First-principles data

K4Cu4OCl10 in C2/c by r²SCAN+U → highest magnetic moment on any atom 0.63 μB, net magnetization 0.00 T, ferromagnetic stabilization energy relative to the lowest competing magnetic order -10 meV per magnetic atom
NbSe3 (niobium triselenide) in P21/m, spin-unpolarized by r²SCAN+rVV10 → cell volume per atom 22.4 Å³ per atom
Cs5Ge2TeS6 in C2/m by r²SCAN → cell volume per atom 39.0 Å³ per atom
WVLaKO6 in R-3 by HSE → cell volume per atom 12.5 Å³ per atom
As4Te4ICl3 in R3m, (11-20) surface by r²SCAN+rVV10 → surface formation energy 0.44 J/m²
LaMn3AlN4 in I41/a by HSE → theoretical E_gap 0.95 eV
TiMo6Mn intermetallic in R-3m by r²SCAN → bulk modulus B0 215 GPa
Sr2Lu2O5 in Cmcm by r²SCAN → cell volume per atom 14.8 Å³ per atom
delafossite copper gallium oxide by AFQMC on cohesion (against r²SCAN) → AFQMC correction to the cohesive energy -0.01 eV/atom
manganese aluminum silicide (MnAlSi2) in P21/m by r²SCAN (remark: the magnetic order is undecided) → magnetic moment per atom 0.54 μ_B/atom
Bi2Mg10Te7 in C2 by r²SCAN+rVV10 → magnetic moment per atom 0.00 μ_B/atom
Co2Rh intermetallic in Fd-3m, (100) surface plane by r²SCAN → work function 4.37 eV